r2SCAN+rVV10 run on LiBa2LuSi2 (space group Pmc21), (011) surface (remark: may be polar) finished: E_surf = 0.71 J/m^2
r2SCAN+rVV10 run on cubic lead fluoride, (331) slab finished: E_surf = 0.39 J/m^2
r2SCAN+rVV10 run on AlB2-type zirconium diboride, (10-12) slab finished: E_surf = 3.81 J/m^2
r2SCAN+rVV10 run on MgGeTe2 (space group P-3m1), (01-11) slab finished: E_surf = 0.41 J/m^2
r2SCAN+rVV10 run on PbTi2SnO6 (space group P4mm), (100) slab finished: E_surf = 1.46 J/m^2
PBE run on tetragonal BaNi2As2, (001) slab, spin polarisation off finished: E_surf = 0.62 J/m^2
r2SCAN+rVV10 run on KF (potassium fluoride) (space group Fm-3m), (100) slab finished: E_surf = 0.30 J/m^2
r2SCAN run on SrPr3Ni4 (space group P2_1/m), (001) slab, spin polarisation off finished: E_surf = 0.42 J/m^2
r2SCAN run on rutile MgF2 (space group P42/mnm), (101) surface finished: E_surf = 0.90 J/m^2
r2SCAN+rVV10 run on BaGaGe (space group P6_3/mmc), (10-12) slab finished: E_surf = 0.64 J/m^2
r2SCAN+rVV10 run on KHF2 (potassium bifluoride) (space group Pa-3), (110) slab finished: E_surf = 0.25 J/m^2
PBE run on TiRe (space group Pm-3m), (100) surface finished: E_surf = 2.81 J/m^2
r2SCAN run on MgPtSi (space group Pnma), (101) slab finished: E_surf = 1.15 J/m^2
r2SCAN run on MgNiSi (space group Pnma), (101) slab, spin polarisation off finished: E_surf = 1.18 J/m^2
PBE run on KMo3Se3 (space group P63/m), (21-30) surface (remark: perhaps lowered by a distortion) finished: E_surf = 0.17 J/m^2
PBE run on L12 NbZn3, (211) slab finished: E_surf = 1.93 J/m^2
r2SCAN+rVV10 run on BaCaSi (space group Pnma), (201) slab finished: E_surf = 0.76 J/m^2
r2SCAN+rVV10 run on Hf2N2S (space group Immm), (001) slab finished: E_surf = 1.24 J/m^2
r2SCAN+rVV10 run on PbTe3 (space group I4/mcm), (001) slab finished: E_surf = 0.17 J/m^2
PBE run on RbPd2P2 (space group I4/mmm), (001) slab finished: E_surf = 0.29 J/m^2
r2SCAN run on LaPd2Si (space group Pnma), (110) slab finished: E_surf = 1.11 J/m^2
PBE run on Th5Sn4 (space group P6_3/mcm), (0001) slab finished: E_surf = 1.19 J/m^2
r2SCAN run on LaNiGe2 (space group Cmcm), (111) slab, spin polarisation off finished: E_surf = 1.23 J/m^2
r2SCAN run on perovskite potassium magnesium fluoride, (110) slab finished: E_surf = 0.87 J/m^2
r2SCAN run on PrMgGa (space group P-62m), (11-21) slab finished: E_surf = 1.05 J/m^2
PBE run on Ba2PtAu (space group Amm2), (001) surface finished: E_surf = 0.31 J/m^2
r2SCAN run on OsPtSi (space group Pnma), (110) slab finished: E_surf = 2.20 J/m^2
r2SCAN run on hexagonal chromium disilicide, (11-21) slab, spin polarisation off finished: E_surf = 2.16 J/m^2
r2SCAN run on ordered Rb0.5Na0.5Pd2P2 (space group Pmc2_1), (100) slab, same facet, different termination finished: E_surf = 0.46 J/m^2
r2SCAN run on Mo3Be (space group Pm-3n), (221) surface finished: E_surf = 3.00 J/m^2
r2SCAN+rVV10 run on Th2N2S (space group P-3m1), (01-12) slab finished: E_surf = 1.31 J/m^2
r2SCAN+rVV10 run on Ba2ThC6 (space group Cmmm), (010) slab finished: E_surf = 0.49 J/m^2